| Compound | Symmetry | System | Theory | Remark | Result | measured |
|---|---|---|---|---|---|---|
| O6 Si2 Zr1 | C222, #21 | - | DFT (r2SCAN) | - | average electron effective mass 0.60 mₑ | - |
| Nb1 O2 | C2/m, #12 | biaxially strained by +2.25% in the (001) plane | DFT (PBE) | - | a-axis length 13.56 Å; cell parameter along the b axis 3.973 Å; unit-cell edge length c 6.792 Å; volumetric mass density 4.889 g cm⁻³; average nearest-neighbor distance ⟨d<sub>NN</sub>⟩ 1.964 Å; min. Nb–1NN distance 1.788 Å | unstrained Nb1 O2 (I41/a): density = 5.9 g/cm³ (X-ray) |
| Nb1 Se4 Tl3 | I-43m, #217 | - | WC | - | directionally averaged hole effective mass (harmonic mean) 0.714 mₑ | - |
| Fe1 Sb2 Sc3 Y3 | Amm2, #38 | +1% [010] uniaxial strain | DFT (r2SCAN) | - | electronic density of states near the Fermi level (within about 0.2 eV) 0.946 states/eV per atom; E(ε) − E(0) 0.616 meV atom⁻¹; uniaxial stress (+ tensile, − compressive) 0.793 GPa | - |
| Si4 Ta1 Ti1 | F222, #22 | - | DFT (PBEsol) | - | atomic volume 14.1 A^3/atom | - |
| Al1 Cu2 In1 O4 | P-3m1, #164 | - | SevenNet-0+D3(BJ) (machine-learned potential) | - | G<sub>H</sub> 37.23 GPa; VRH Young's modulus 102.8 GPa; single-crystal elastic constant C11 173.0 GPa; single-crystal elastic constant C12 81.57 GPa; single-crystal elastic constant C13 110.8 GPa; single-crystal elastic constant C33 480.2 GPa | - |
| Hf1 O8 Si2 Zr1 | I-4m2, #119 | - | DFT (PBE) | - | G<sub>H</sub> 100.3 GPa; VRH Young's modulus 259.3 GPa; single-crystal elastic constant C11 383.0 GPa; single-crystal elastic constant C12 59.52 GPa; single-crystal elastic constant C13 142.9 GPa | - |
| Al2 N1 P1 | P3m1, #156 | biaxially strained by -2.25% in the (10-10) plane | DFT (PBE) | without LO-TO splitting | highest phonon wavenumber at q = 0 (without LO–TO splitting) 663 cm^-1 | - |